First-principles data

| Crystal | System | Method | Remark | Bond length Cl-P [Å] | Height above the adsorbate-free surface's top heavy atom [Å] |
|---|---|---|---|---|---|
| bare (010) surface of NiSi (space group Pnma, b < a and b < c) | Cl atom (bonded to P) of intact adsorbed PCl3, adsorbate coverage of 0.89 per nm² | r2SCAN+rVV10 | the thin slab distorts; the surface is metastable, as it has a lower form; at best metastable, as a reacted form is lower | 2.08 | 3.8 |